Crystal & Case & Functional & Remark & Result \\
\hline
F-covered Ru(10$\bar{1}$0) at a coverage of 17.4 F atoms/nm², starting from the clean surface & removal of one surface atom as RuF5(g), lateral cell area of 0.92 nm² & r2SCAN+rVV10 & not checked against measurements; a rebuilt layer, which a real surface needn't reach; an upper bound; its electronic state is in doubt; r2SCAN+rVV10's magnetism here may be an artefact & lowest removal energy found among the sites, with any ligands supplied by the surface 2.18 eV \\
4H-SiC(0001) with a monolayer of H bonded atop the surface Si atoms, one per Si & reaction Si-H* + InMe3 → Si-InMe2* + CH4 (ligand exchange on a hydrogen-ended surface), periodic cell with a 0.98 nm² cross section & RPBE//r2SCAN+rVV10 & not checked against measurements; on the hexagonally stacked one of this polytype's two terraces & reactant adsorption energy (negative if bound) 0.22 eV; final-state energy with the by-product desorbed, referenced to the isolated reactants -0.41 eV; energy of reaction with all products still adsorbed, relative to the isolated reactants -0.31 eV; energy cost of releasing the product molecule from the surface into the gas phase -0.10 eV \\
the reaction CHC(CF3)(O)O* → CHC(CF3)O* + O* on Ir(100) & - & RPBE//rev-vdW-DF2 & not checked against measurements & reaction energy with each species adsorbed separately -0.53 eV \\
the third transition state in the aqueous oxidation of the Si-Si bond of Si(OH)3-SiH(SiH3)2 (a cluster model of silicon) by H2O2 & 3 further explicit waters, etchant at 1 mol/L, multistep oxidation; at this point: Si-O forms, Si-Si breaks, O-O breaks and 2 H transfers & ωB97M-V/SMD//B3LYP-D4 & - & Wiberg bond order between the central Si and the leaving Si 0.62; IAO charge on the central Si atom 1.65 e; IAO-derived partial atomic charge on the Si being displaced -0.01 e \\
clean rutile GeO$_2$(110) surface & etch step *Ge + *OH + HCl(g) → *Ge-Cl + H2O(g) (HCl turning OH into H2O; once the site has reacted with 1 HCl), periodic slab with a lateral area of 1.07 nm² & HSE06-D3(BJ)//r2SCAN+rVV10 & sensitive to the slab's thickness & vacuum-aligned lowest unoccupied level of the product slab, free of gaseous products -6.03 eV \\
cubic SrTiO$_3$ (Pm-3m) doped with Sn on 12.5% of the Ti sites (2.1×10²¹ cm⁻³) & periodic neutral impurities, r2SCAN lattice of the undoped host, spin-orbit coupling neglected & DFT (r2SCAN) & not checked against measurements; forms that distort the whole host were lower & shift of the lowest split CBM level upon doping -22.572 eV; spectral weight (split conduction band edge, lowest level) 10 %; shift with doping of the next-to-lowest level of the split conduction band minimum (CBM) 0.064 eV; spectral weight of the second-lowest CBM-derived level 61 %; shift of the third-lowest component of the split CBM relative to the undoped CBM 0.702 eV; third-lowest split CB-edge level spectral weight 26 % \\
parallel-stacked heterobilayer of SnS$_2$ on GaS sliding from the AbbA BcA to the AbbA CaB configuration & stacking listed bottom to top, anions in uppercase, layers strained to a common in-plane lattice constant & optB86b-vdW & not checked against measurements; this method probably binds layers somewhat too strongly & interlayer binding energy (in AbbA BcA stacking) 19.39 meV/Å²; sliding barrier out of AbbA BcA stacking 15.77 meV per unit cell; sliding barrier per area (out of AbbA BcA stacking) 1.384 meV/Å²; sliding energy barrier from AbbA CaB stacking 12.73 meV per unit cell \\
FeMn$_2$(CO)$_{14}$ in the solid state & molecular crystal, space group C2/m, Z = 2 in the primitive cell & r2SCAN+rVV10//rev-vdW-DF2 & the same calculation in rev-vdW-DF2 missed its lab check on differences between like compounds; melting and decomposition are ignored & vapour pressure at 25 °C expressed as log₁₀(p/Pa) -3.6; vapour pressure at 75 °C expressed as log₁₀(p/Pa) -0.6; vapour pressure at 125 °C expressed as log₁₀(p/Pa) 1.6; solid–vapour equilibrium temperature at 1 Torr 413 K \\
non-crystalline In-Zn oxide of metal composition In:Zn = 2:1 & In atom (bonded to 6 O at 2.14 to 2.25 Å), pristine, quenched model 7 & r2SCAN with semicore states & such values missed their lab check, which had only other elements; a learned potential made the glass & ¹¹⁵In nuclear quadrupole coupling constant (C_Q) 169 MHz \\
amorphous In-Zn oxide (In:Zn = 5:1) & O atom (bonded to 4 In; 3.92 Å from the defect) at interstitial H (charge -1; as a hydroxyl; nearest metals Zn at 2.5 Å, In at 2.6 Å, In at 2.6 Å, In at 2.7 Å and In at 3.1 Å) & LAK on r2SCAN geometries & such values missed their lab check; a learned potential made the glass; it may ionize in a larger cell; metals trap two of the electrons, and in HSE06 such forms are almost never as stable as charge +1; includes a lasting rearrangement of the glass & ¹⁷O quadrupolar coupling constant C_Q 2.42 MHz \\
the reaction CH3F* → CH3* + F* on Co(0001) & - & r2SCAN+rVV10//rev-vdW-DF2 & not checked against measurements & reaction energy with each species adsorbed separately -1.65 eV \\
interface-adjacent O vacancy for o-Hf$_{0.5}$Zr$_{0.5}$O$_2$(100) on a-SiO$_2$ & 5.9 Å into the orthorhombic Hf0.5Zr0.5O2 from interface 1, total charge +2, reaction: H in the O vacancy + H on a nearby anion → the vacancy + H2 & hybrid DFT (HSE06) & one path at one site in one model; not checked against measurements & back-reaction barrier, E$_b$,rev 0.11 eV \\
Ni(CH2CHCH2)2 adsorbed on Ni-terminated δ-Ni2Si(100) (axes b < a < c) precovered with 2.9 N(CH3)2 per nm² & 1.05 nm² cell & optB88-vdW//rev-vdW-DF2 & the same calculation in rev-vdW-DF2 missed its lab check on clean surfaces; the layer rearranges into a higher form than its reference, and a lower one may exist; an adsorbed state may be short-lived & E$_{ad}$ (negative = bound) -1.38 eV \\
Si (001) (2×1 phase, H-capped elsewhere) & band of the twist of GeH2 bonded to two Ge (one mode per cell) at the reacting site after the step Ge2H6(g) → Ge2H5* + H* (at the two atoms of one dimer (bare Si and bare Ge)), lateral cell size 2.4 nm² & r2SCAN+rVV10 & not checked against measurements; the product may have lower forms & IR intensity per cell with the field normal to the surface 11 km/mol \\
SiH$_3$OC(CF$_3$)(CHC(CF$_3$)(O))* → SiH$_2$OC(CF$_3$)(CHC(CF$_3$)(O))* + H* on Rh(100) & - & RPBE//rev-vdW-DF2 & not checked against measurements & reaction energy with each species adsorbed separately -1.05 eV \\
adsorbate-free AlN(10$\bar{1}$0) & ordered monolayer of the carboxylic acid C13H26O2 (R-COOH → RCOO* + H*, R = dodecyl, H* on a surface anion), 3.24 × 10¹⁴ molecules/cm², 1 per cell & rev-vdW-DF2 & this kind of calculation missed its lab check & adlayer thickness from the outermost atom of the uncoated surface to that of the adsorbates, disregarding hydrogen 11.5 Å \\
reaction Co(iPr-amd)2* → Co(iPr-amd)* + iPr-amd* on Si-terminated CoSi2(111) precovered with 6.1 H per nm² & 1.49 nm² cell, iPr-amd: N,N'-diisopropylacetamidinate & rev-vdW-DF2 & the barrier may be far too high, as the path may not begin at the reactant's lowest pose; a lower path may have been missed & Co-N bond length in the transition state (breaking bond) 2.70 Å; rigid-slab imaginary frequency at the first-order saddle point, given as a positive number 64 cm^-1; Q$_{ads}$^TS (Bader, net) -0.99 e; ZPVE correction to the forward barrier height 0.00 eV \\
β-Si$_3$N$_4$(10$\bar{1}$0) termination carrying 4.5 NH$_2$ + 4.5 NH per nm² & surface N atom (bonded to 2 H and Si, and to B of the adsorbate; donating 2 H bonds to N; 0.1 Å above the adsorbate-free surface's top heavy atom) beside intact adsorbed BCl3, areal coverage of 0.76 per square nanometer & HSE06 ΔSCF on r2SCAN+rVV10 geometries & its lab check passed, but had no case like this & N 1s core ionization energy (relative to the vacuum level of the surface with no adsorbate, calibrated using one experimental peak) 403.87 eV; XPS chemical shift of N 1s from the substrate component 2.46 eV \\
ferroelectric o-phase (Pca21) Hf$_{0.5}$Zr$_{0.5}$O$_2$ (001) layer between two grounded Mo (110) contacts & 8 cation planes, ordered alloy, bcc Mo strained to fit the film, single-domain abrupt model, P vs cubic fluorite, top-interface electrode layer of Ru instead of Mo & RPBE on r2SCAN+rVV10 geometries & not checked against measurements; an electrode reconstructed & average electron barrier of the two contacts, poled up minus poled down 0.45 eV; excess energy of the P↑ state over the P↓ state -0.57 J/m^2 \\
Si-centred dangling bond with mixed Si₂Ge back-bonding in HfO$_2$/SiO$_2$/Si$_{0.5}$Ge$_{0.5}$(001) strained to Si & 0.6 Å into the Si0.5Ge0.5 from interface 4, the lower (001) face of Si0.5Ge0.5 against SiO2, total charge 0, reaction: Si• + H2 → Si-H + H & HISS & one path at one site in one model; the same calculation in HSE06 missed its lab check & reaction energy for infinitely separated reactants and products 1.14 eV \\
TS(IrH(PF$_3$)$_3$ + Si$_2$H$_6$ → IrH(SiH$_3$)$_2$(PF$_3$)$_3$, gas-phase oxidative addition) & on the singlet surface & ωB97X-D3(BJ) & - & d(Si–Si) of the breaking bond 2.37 Å; Mayer bond order for the silicon–silicon bond being cleaved 0.90; iridium–silicon distance in the shorter forming bond 3.02 Å; transition-state Mayer bond order of the shorter forming Ir-Si bond 0.16; TS Ir-Si distance (longer forming bond) 3.08 Å; iridium–silicon Mayer bond order, longer forming bond 0.11 \\
non-crystalline Ga$_2$O$_3$ & O atom (bonded to 2 Ga at 1.82 to 1.84 Å), pristine, quenched model 6 & LAK on r2SCAN geometries & such values missed their lab check; a learned potential made the glass; the sign means little, as η is near 1 & ¹⁷O quadrupolar coupling constant C_Q -5.08 MHz \\
amorphous In-Ga-Zn oxide (In:Ga:Zn = 10:1:1) & Ga atom (with a share of the trapped electrons; neighbours O at 1.84, 1.86 and 1.94 Å; nearest metal In at 2.76 Å; 1.69 Å from the defect) at an O vacancy (charge 0; the missing O was bonded to 2 In, 1 Ga and 1 Zn; nearest metals In at 1.4 Å, Ga at 1.7 Å, In at 2.5 Å, Zn at 2.6 Å and In at 3.5 Å) & DFT (r2SCAN) & not checked against measurements; a learned potential made the glass; with the core hole its sign may differ & ΔE$_B$(Ga 1s, initial state) with respect to the pristine-film Ga average -0.05 eV; change in the atom's initial-state Ga 1s binding energy on introducing the defect 0.27 eV \\
V_O near the a-HfO$_2$/1L-MoS$_2$ interface & 2.1 Å into the amorphous HfO2 from interface 1, total charge +1, reaction: H in the O vacancy → the vacancy + H on a nearby anion & r2SCAN+rVV10 + harmonic transition-state theory & one path at one site in one model; may include a change elsewhere in the stack; only H's modes are counted; no tunnelling; not checked against measurements & forward kinetic isotope effect, k$_H$/k$_D$, at 125 °C 1.8; forward kinetic isotope effect, k$_H$/k$_D$, at 400 °C 1.6 \\
transition state for the gas-phase ligand-exchange reaction MoBr$_4$ + SiH$_2$I$_2$ → MoBr$_3$I + SiH$_2$BrI & via the spin-triplet route & ωB97X-D3(BJ) & - & absolute value of the imaginary frequency 92 cm^-1; sum of Hirshfeld charges on the atoms of the first reactant -0.09 e; summed atomic spin populations Σρ_spin of the reactant 1 fragment 1.97 \\
Sn-doped GaN (P63mc, 2.78% of N sites substituted, 1.2×10²¹ cm⁻³) & periodic neutral impurities, r2SCAN lattice of the undoped host, spin-orbit coupling neglected & TASK on r2SCAN geometries & not checked against measurements & calculated mean energy of the third-lowest minority-spin impurity band in the gap (above the valence band edge) 2.14 eV; calculated bottom of the third-lowest minority-spin impurity band in the gap (above the valence band edge) 2.00 eV; calculated top of the third-lowest minority-spin impurity band in the gap (above the valence band edge) 2.35 eV; filling of the third-lowest minority-spin impurity band in the gap 14 %; share on Sn of the third-lowest minority-spin impurity band in the gap 35 %; share on Sn's neighbors of the third-lowest minority-spin impurity band in the gap 24 % \\
Si$_{0.5}$Ge$_{0.5}$(100)-(2×1) surface, each dimer atom capped by one F & etch step F2(g) → 2 F (together on a further Si), with the surface's Ge-Si and Si-F parted, and Ge-F formed (the first reaction of F2 near the Ge-Si back bond of (*Si)GeF3; once the site has reacted with 2 F2), near the site: one Si atom starts bonded to Si at 2.35, Si at 2.37, Si at 2.37, Ge at 2.38 Å, 1.22 nm² cell & r2SCAN+rVV10 & not checked against measurements; one random arrangement of the alloy & adsorption energy before reaction (negative if bound) -0.18 eV; energy of reaction, separated reactants to product -6.96 eV \\
clean m-HfO$_2$($\bar{1}$11) & surface Hf atom (bonded to 6 O, and to O of the adsorbate; 1.4 Å below the adsorbate-free surface's top heavy atom; one of 2 alike) beside reacted EtCOOH (split into C3H5O2 (on Hf) and H (on O)), areal coverage of 0.76 per square nanometer & r2SCAN ΔSCF on r2SCAN+rVV10 geometries & its lab check passed, but had no case like this; its calibration, in a metal, may not carry over; other products may be lower; less sure for a transition metal in a compound & Hf 4f7/2 core ionization energy (relative to the vacuum level of the surface with no adsorbate, calibrated using one experimental peak) 21.56 eV \\
hydroxylated monoclinic ZrO$_2$ ($\bar{1}$11) facet with 4.5 μ-OH groups per nm² & surface Zr atom (bonded to 6 O, and to F of the adsorbate; 1.6 Å below the adsorbate-free surface's top heavy atom) beside intact adsorbed BF3, areal coverage of 0.75 per square nanometer & HSE06 ΔSCF on r2SCAN+rVV10 geometries & its lab check passed, but had no case like this; its calibration, in a metal, may not carry over; a bond of the surface opens; less sure for a transition metal in a compound & Zr 3d5/2 core ionization energy (relative to the vacuum level of the surface with no adsorbate, calibrated using one experimental peak) 186.40 eV \\
gas-phase dissociative ionization Pd(NH$_2$)(acac) + e⁻ → Pd(NH$_2$)⁺ + acac + 2 e⁻ & acac: acetylacetonato & r2SCAN-D4//ωB97X-D3(BJ) & not checked against measurements & 0 K thermochemical limit for the reaction 11.01 eV \\
adsorbate-free wurtzite ZnO(10$\bar{1}$0) & top Zn atom (originally bonded to 3 O) carrying 1 OCH3 (the surface has 1 H on its O atoms), lateral cell area of 1.34 nm² & r2SCAN+rVV10 & - & displacement of the Zn atom away from the surface 0.37 Å \\
gas-phase ligand exchange SnCl$_2$ + HN(CH$_3$)$_2$ → Sn(N(CH$_3$)$_2$)Cl + HCl & - & collision-limit rate theory on PW6B95-D3(BJ)//ωB97X-D3(BJ) & the same calculation in ωB97M-V missed its lab check on rates; no saddle was found, and the real rate may be far lower & upper-bound log₁₀[k$_∞$(100 °C)/(cm³ molec⁻¹ s⁻¹)] -21.3; upper-bound log₁₀[k$_∞$(200 °C)/(cm³ molec⁻¹ s⁻¹)] -19.0; upper-bound log₁₀[k$_∞$(300 °C)/(cm³ molec⁻¹ s⁻¹)] -17.5; upper-bound log₁₀[k$_∞$(400 °C)/(cm³ molec⁻¹ s⁻¹)] -16.4 \\